First-principles data

Compound	Space group	Case	Method	Remark	Result
(101)-oriented ordered IrIn0.2Al0.8 surface	P4/mmm	t_film = 8.8 Å	optPBE-vdW	-	density of states within about 0.2 eV of the Fermi level 0.475 states/eV per atom
Hf4InN3	P63/mmc	neutral H at an interstitial site, 48-site supercell	r²SCAN	doubtful	density of states within about 0.4 eV of the Fermi level 0.244 states/eV per atom
KCoCl3	-	(10-10)-oriented film, approximately 12 Å thick, indexed in the ordered unit cell, with Rb on the outermost K sites	HSE	doubtful	electron affinity 2.5 eV
SnPt3S2Se6	Pm	nanosheet, 1-layer	rVV10	-	cleavage energy 0.4 J/m2
ScTiAl6	P4/mmm	Si substituting for Al (next to 8 Al, 2 Sc and 2 Ti), 1 in 24	HSE	-	substitution energy 0.5 eV
LuScO3	P63/mmc	(11-20) surface, 5.3 Å film	HSE	-	ionization energy 5.5 eV
Y5AuSe4	I4/m	(100) surface, 9.0 Å film	r²SCAN	-	surface energy 1.0 J/m2
(110)-oriented Y3Co2Ni surface	P4/mmm	t_film = 9.4 Å	HSE	-	theoretical band gap 0.0 eV
Zr6N2O	Pnnm	-	HSE	-	theoretical band gap 0.0 eV
CaPb2SnTe2S2	P2/m	-	AM05	doubtful: it includes the strain energy of another functional's geometry	energy of mixing from CaPb2SnTe4 and CaPb2SnS4 in the P2/m structure 78.65 meV/atom
TiIn	Pmma	-	GGA-PBEsol	doubtful	mean Fermi velocity 2.069 10⁵ m/s
Ni3P (trinickel phosphide)	Cmcm	(001) surface, t_film = 16.4 Å	r2SCAN+rVV10	-	density of states within about 0.2 eV of the Fermi level 0.524 states/eV per atom